DFT results

ωB97M-V/SMD//B3LYP-D4 with 12 explicit outer waters gives the neutral complex [WO(C6H4O2)(C6H5O2)2] in water (octahedral, singlet, ligand bound by 4 phenolic O and 1 phenolic OH, protonated at coordinated phenolic O and phenolic O; ligand, in any protonation state: catecholate) a total IAO charge on the outer water molecules of 0.08 e.

optB86b-vdW gives a stack of 6 WS2 monolayers in AbA BcB AbA CaC AbA BcB order (stacking listed bottom to top, anions in uppercase) (remark: not checked against measurements; this method probably binds layers somewhat too strongly) a binding energy per interface between layers of 25.14 meV/Å².

HSE06 hybrid DFT gives a pair made of substitutional silicon on the aluminum site and a hydrogen interstitial defect in θ-Al2O3 (C2/m, monoclinic) (charge +1, spin 1/2, on the Al site with 4 O at a mean 1.77 Å, about C1 symmetry, nucleus: O with 1 Si at 1.66 Å and 2 Al at 1.81 to 1.91 Å, 2.47 Å from the atom with the most spin) (remark: this charge is never the stable one) a local p-channel spin population (PAW-sphere projection) of 0.037 electrons.

ωB97M-V/C-PCM//B3LYP-D4 gives the wet-etch step in which aqueous HF2⁻ breaks the Si-O bond of the SiO2 cluster model Si(OH)2F-OSiH3 (1 M etchant, 4 more waters treated explicitly, associative channel, distinct from the lowest-lying path found) (remark: this method missed its lab check) a Δ‡G at 25 °C (greatest increase from the reactants or any preceding local minimum) of 34.0 kJ/mol.

r2SCAN + Landauer transport gives the O-doped Σ3 (112)[1-10] symmetric tilt grain boundary of fcc Al (interstitial site, solute coverage 2.56 atoms/nm²) (remark: this method missed its lab check on pure metals' clean boundaries; may not be converged) an added area-specific resistance vs. the undoped boundary of 0.141 fΩ m², an areal resistance of 0.480 fΩ m², an average probability of electron reflection of 40.4 % and a conductance per area from the Landauer formula of 0.8425 ×10¹⁵ S/m².

PBEsol on r2SCAN geometries predicts that silicon impurity atoms dissolved in tetragonal IrO2 (P4_2/mnm, tetragonal) (chemical-potential range limited by precipitation of the pure elements or by vacancies forming spontaneously, without other compounds as competing phases) (remark: the same calculation in r2SCAN missed its lab check) has a Q (V_Ir mechanism, equilibrium, Ir-rich, from the most stable site) of 7.15 eV and an O-rich equilibrium activation enthalpy of diffusion via V_Ir, with its most stable site as the zero of energy of 4.50 eV.

HSE06-D3(BJ)//r2SCAN+rVV10 with a ωB97M-V cluster correction gives the etch step Cl2(g) → Cl (on its neighbour Ge) + Cl (on the site's own Ge), with the surface's Ge-Ge (the named bond) parted (the first reaction of Cl2 near the Ge-Ge back bond of (*Ge)2GeF2; once the site has reacted with 1 F2) on Ge(111), with one F on each top Ge atom (1.25 nm² cell) (remark: not checked against measurements; an adsorbed atom starts beneath the surface) an adsorption energy before reaction (negative if bound) of -0.22 eV and a reaction energy ΔEr from the isolated reactants to the product of -1.49 eV.

RPBE//rev-vdW-DF2 predicts that Al(CH3)2Cl* → Al(CH3)Cl* + CH3* on Al-terminated θ-CuAl2(001) with 8.2 preadsorbed Cl atoms per nm² (periodic surface cell of 1.46 square nanometres) (remark: the surface itself rearranges; the layer rearranges into a higher form than its reference, and a lower one may exist; only an estimate, as no saddle converged) has a transition-state energy referenced to the vapour-phase reactant of 3.53 eV.